r²SCAN gives tetragonal CaAg<sub>5</sub>In [I-4m2] a V/N of 20.2 Å^3/atom.
MACE-MPA-0 (machine-learned potential) predicts that orthorhombic CoCuTi<sub>2</sub> [Imm2] has a V/N of 13.9 Å^3/atom.
r²SCAN+rVV10 gives rhombohedral ZrTe<sub>2</sub> [R-3m] (+0.5% biaxial strain in the (0001) plane) a V/N of 32.5 Å^3/atom.
MACE-MPA-0 (machine-learned potential) gives rhombohedral SrGaB<sub>2</sub>O<sub>6</sub> [R-3] a V/N of 11.9 Å^3/atom.